Calculated properties

bare amorphous Al2O3, surface Al atom (bonded to 4 O; 2.4 Å below the adsorbate-free surface's top heavy atom) beside reacted SiCl4 (split into Cl2Si (on O) and 2 × Cl (on Al)), coverage 0.90 per nm² by r²SCAN ΔSCF on r²SCAN+rVV10 geometries (remark: its lab check passed, but had no case like this; one small patch, and a learned potential made the glass; other products may be lower) -> Al 2p3/2 BE shift from the substrate signal 0.62 eV, initial-state contribution to the Al 2p3/2 core-level shift relative to the substrate peak 0.55 eV, ΔBE_final(Al 2p3/2) vs. substrate peak 0.07 eV
gaseous triethoxoaluminium (Al(OEt)3), Al atom (bonded to 3 O), isolated gas-phase molecule by HSE06 ΔSCF on r²SCAN+rVV10 geometries (remark: its lab check passed, but lacked some of these elements) -> aluminum 2p3/2 core-electron binding energy shift (ΔCEBE) from Al bonded to 3 Cl in gaseous AlCl$_3$ -2.59 eV
AlN(10-10) (clean surface), surface Al atom (bonded to 3 N, and to Cl of the adsorbate; level with the adsorbate-free surface's top heavy atom) beside reacted SiH2Cl2 (split into ClH2Si (on Al and N) and Cl (on Al)), adsorption density 1.08 nm⁻² by PBEsol ΔSCF on r²SCAN+rVV10 geometries (remark: its lab check passed, but had no case like this; other products may be lower) -> Al 2p3/2 BE shift from the substrate signal 1.17 eV
bare RuAl(110), Al atom (bonded to C and 2 Cl, and to 2 Ru and Al of the surface) of intact adsorbed AlMeCl2, coverage 1.00 per nm² by r²SCAN ΔSCF on r²SCAN+rVV10 geometries (remark: not checked against measurements; at best metastable, as a reacted form is lower) -> core-level Al 2p3/2 binding-energy shift (relative to Al bonded to C and 2 Cl in gaseous AlMeCl2, after adding the adsorbate-free surface's work function) -3.58 eV, initial-state part of the Al 2p3/2 shift (relative to Al bonded to C and 2 Cl in gaseous AlMeCl2, after adding the adsorbate-free surface's work function) -0.82 eV, final-state (screening) part of the Al 2p3/2 shift (relative to Al bonded to C and 2 Cl in gaseous AlMeCl2, after adding the adsorbate-free surface's work function) -2.76 eV
bare Si(100), with buckled dimers (p(2×2)), Al atom (in AlCl2; bonded to 2 Cl, and to Si of the surface) of reacted AlMeCl2 (split into AlCl2 (on Si) and CH3 (on Si)), coverage 0.85 per nm² by PBEsol ΔSCF on r²SCAN+rVV10 geometries (remark: not checked against measurements; other products may be lower) -> core-level Al 2p3/2 binding-energy shift (relative to Al bonded to C and 2 Cl in gaseous AlMeCl2) -1.89 eV
NiAl(110) (clean surface), surface Al atom (bonded to 6 Ni and 3 Al, and to Cl of the adsorbate; 0.2 Å above the adsorbate-free surface's top heavy atom; one of 4 alike) beside reacted SnCl4 (split into Cl3Sn (on Al and Ni) and Cl (on Al and Ni)), adsorption density 1.08 nm⁻² by PBEsol ΔSCF on r²SCAN+rVV10 geometries (remark: its lab check passed, but had no case like this; other products may be lower) -> Al 2p3/2 BE shift from the substrate signal 0.37 eV
β-Si3N4(0001) with 6.0 NH2 and 6.0 NH per nm², Al atom (in CH5AlN; bonded to N and C, and to 3 N of the surface) of the adsorbed product of the step N-AlMe2* + NH3 → N-AlMe(NH2)* + CH4 (earlier: AlMe3 monomer binds at N-H and loses Me as CH4), coverage 0.67 per nm² by r²SCAN ΔSCF on r²SCAN+rVV10 geometries (remark: not checked against measurements; the product may have lower forms) -> Al 2p3/2 binding energy shift relative to Al bonded to 3 C in gas-phase trimethylaluminum -2.29 eV, initial-state part of the Al 2p3/2 shift (relative to Al bonded to 3 C in gaseous AlMe3) -0.86 eV, final-state (screening) part of the Al 2p3/2 shift (relative to Al bonded to 3 C in gaseous AlMe3) -1.43 eV
bare NiSi(010), in the setting Pnma, whose b is the shortest axis, Al atom (bonded to 3 H and N, and to 2 Ni and Si of the surface) of intact adsorbed AlH3(NMe3), coverage 0.89 per nm² by RPBE ΔSCF on r²SCAN+rVV10 geometries (remark: not checked against measurements; the thin slab distorts; the surface is metastable, as it has a lower form; at best metastable, as a reacted form is lower) -> core-level Al 2p3/2 binding-energy shift (relative to Al bonded to 3 H and N in gaseous AlH3(NMe3), after adding the adsorbate-free surface's work function) -0.07 eV
α-cristobalite SiO2(101) with 4.9 single silanols per nm², Al atom (in C2H6AlO3; bonded to 2 C, and to 2 O of the surface) of the adsorbed product of the step O-AlMe2* + O3 → O-AlMe(CH2-OOOH)* (earlier: AlMe3 monomer binds at O-H and loses Me as CH4), coverage 0.61 per nm² by HSE06 ΔSCF on r²SCAN+rVV10 geometries (remark: not checked against measurements; the product may have lower forms) -> Al 2p3/2 binding energy shift relative to Al bonded to 3 C in gas-phase trimethylaluminum 0.15 eV
bare Co(0001), Al atom (in CH3Al; bonded to C, and to 3 Co of the surface) of reacted AlMe2Cl (split into CH3Al (on Co), CH3 (on Co) and Cl (on Co)), coverage 1.19 per nm² by RPBE ΔSCF on r²SCAN+rVV10 geometries (remark: not checked against measurements; other products may be lower) -> ΔBE(Al 2p3/2) vs. Al bonded to 2 C and Cl in AlMe2Cl(g) (adsorbate-free surface work function added) -3.05 eV
bare (111)-oriented rhodium surface, Al atom (bonded to 3 C, and to 3 Rh of the surface) of intact adsorbed AlMe3, adsorption density 1.01 nm⁻² by PBEsol ΔSCF on r²SCAN+rVV10 geometries (remark: not checked against measurements) -> core-level Al 2p3/2 binding-energy shift (relative to Al bonded to 3 C in gaseous AlMe3, after adding the adsorbate-free surface's work function) -1.35 eV
TiN(111), with a full layer of O in the places of the next N, and H on one O in three, Al atom (bonded to 3 Cl, and to O of the surface) of intact adsorbed AlCl3, coverage 1.08 per nm² by r²SCAN ΔSCF on r²SCAN+rVV10 geometries (remark: not checked against measurements; an idealized termination) -> Al 2p3/2 BE shift from Al with 3 bonded Cl neighbors in AlCl$_3$ vapor (WF of the adsorbate-free surface added) -3.81 eV, initial-state Al 2p3/2 binding energy shift (vs. Al bound to 3 Cl in gaseous AlCl$_3$, work function of the adsorbate-free surface added) -2.05 eV, screening contribution ΔE$_{scr}$ to the Al 2p3/2 XPS shift from Al with 3 Cl nearest neighbours in AlCl$_3$ vapour, after adding the surface's pre-adsorption work function -1.76 eV
bare (111)-oriented copper surface, Al atom (bonded to F and 2 C, and to 2 Cu of the surface) of intact adsorbed AlMe2F, adsorption density 1.14 nm⁻² by RPBE ΔSCF on r²SCAN+rVV10 geometries (remark: not checked against measurements) -> core-level Al 2p3/2 binding-energy shift (relative to Al bonded to F and 2 C in gaseous AlMe2F, after adding the adsorbate-free surface's work function) -3.18 eV
bare Mo(110), Al atom (in C2H6Al; bonded to 2 C, and to 3 Mo of the surface) of the adsorbed product of the step AlMe3 → AlMe2* + Me*, coverage 0.89 per nm² by PBEsol ΔSCF on r²SCAN+rVV10 geometries (remark: not checked against measurements; the product may have lower forms) -> core-level Al 2p3/2 binding-energy shift (relative to Al bonded to 3 C in gaseous AlMe3, after adding the adsorbate-free surface's work function) -2.31 eV